DFT results

monoclinic Cu3GaAl2Se6 (copper gallium aluminum selenide) [C2, monoclinic]; r2SCAN + SOC; r2SCAN gap with SOC 1.10 eV
monoclinic Fe13Co2 intermetallic [C2/m, monoclinic]; r2SCAN; average Bader charge of Fe 0.04 e; average Bader charge of Co -0.27 e